DyP5 (space group P21/m, no. 11)
functional: r2SCAN
elastic modulus c44: 40.8 GPa
elastic modulus c55: 44.9 GPa
elastic modulus c66: 45.2 GPa
elastic modulus c15: -16.8 GPa
elastic modulus c25: 0.5 GPa
elastic modulus c35: -14.0 GPa

KBeAlH6 (space group P312, no. 149)
functional: HSE06
theoretical minimum vertical gap between the valence and conduction bands: 3.66 eV
bandgap calculated with spin–orbit coupling (SOC): 3.66 eV